[r²SCAN] orthorhombic tritantalum pentanitride, Er replacing Ta (Er_Ta), 4c Wyckoff site, 6 N neighbors, mean distance 2.08 Å: number of unpaired non-4f electrons (q = +3) = 1, number of unpaired non-4f electrons (q = +2) = 0.0